Simulation summary

| formula | case | method | remark | result |
|---|---|---|---|---|
| alpha-quartz germanium(IV) oxide | Y substituting for Ge next to Si substituting for Ge, C1 geometry, q = -1 | r²SCAN | the structure may be metastable in r2SCAN | mean separation of the defect's silicon atom from 3 neighbouring oxygen atoms 1.623 Å; total spin magnetic moment 0 μB |
| sapphire (aluminum(III) oxide) | H in an interstitial position next to Zn substituting for Al, charge -1, spin 1/2, about C3 symmetry, nucleus: O with 4 Al at 1.88 to 1.99 Å and 1 H at 2.04 Å, 2.04 Å from the atom with the most spin, mean of 3 alike | HSE | this charge is never the stable one | smallest-magnitude principal value of the ¹⁷O hyperfine tensor -28.6 MHz; intermediate-magnitude principal value of the ¹⁷O hyperfine tensor -28.6 MHz; ¹⁷O principal hyperfine coupling constant (largest in magnitude) -56.1 MHz; core contribution to the ¹⁷O Fermi contact term 6.78 MHz |
| P adatom on Pt(111) | - | r²SCAN+rVV10 | the program warned about an electronic state | dTS(ad–Pt), shortest, lowest-barrier hop 2.20 Å; perpendicular height at the transition state for the most favourable hop, referenced to the clean surface's highest atom 1.58 Å; Bader charge at the saddle point of the lowest-barrier hop 0.47 e; absolute value of the Hirshfeld-projected spin moment on the adatom, easiest-hop TS 0.00 μB |
| reaction 3 MoO2Br2(g) + 4 NH3(g) → Mo(s) + 2 MoOBr3(g) + 2 H2(g) + 2 N2(g) + 4 H2O(g) | - | rev-vdW-DF2 | this method missed its lab check, putting depositions too far uphill | reaction energy without zero-point or thermal corrections 3.89 eV; ΔrG at 200 °C, pi = 1 bar for every gas 1.32 eV; ΔrG at 300 °C, pi = 1 bar for every gas 0.89 eV; ΔrG at 400 °C, pi = 1 bar for every gas 0.45 eV |
| diamond cubic elemental silicon | Ni in an interstitial position next to Zn on a lattice site, charge 0, spin 1, about C3v symmetry, nucleus: Si with 4 Si at 2.36 to 2.37 Å, 2.97 Å from the atom with the most spin, mean of 3 alike | PBEsol on HSE06 geometries | the ground state is unsure; the isotropic part lacks core polarization | isotropic part of the ²⁹Si hyperfine tensor -6.38 MHz; ²⁹Si dipolar hyperfine coupling T (A∥ = a_iso + 2T) -0.32 MHz |
| the product complex of the gas-phase protolysis Pt(CH3)3Cp + N2H4 → Pt(NH2NH)(CH3)3 + CpH | singlet | ωB97X-D3(BJ) | - | H–C distance (bond formed in the reaction) 1.10 Å; Mayer bond order (MBO) of the H–C bond created during the reaction 0.90 |
| zinc-blende gallium monophosphide | Ga vacancy defect next to S substituting for P, charge -1, spin 1/2, about Cs symmetry, nucleus: P with 4 Ga at 2.36 to 2.41 Å, 3.98 Å from the atom with the most spin, mean of 2 alike | HSE | - | spin-up minus spin-down electron count in the atom's Voronoi cell 0.037 electrons; local s-channel spin population (PAW-sphere projection) 0.002 electrons; p-projected spin magnetization within the atom's PAW sphere 0.022 electrons |
| α-cristobalite SiO2(101) with 4.9 single silanols per nm² | band of the Si-O stretch of OH bonded to Hf and Si (one mode per cell) at the reacting site before the step O-HfI3* + H2S → O-HfI2(SH)* + HI (earlier: HfI4 binds at O-H and loses I as HI), 1.6 nm² cell | rev-vdW-DF2 | such values missed their lab check in r2SCAN+rVV10; less sure, as it couples to atoms that were held | harmonic frequency ω 789 cm-1 |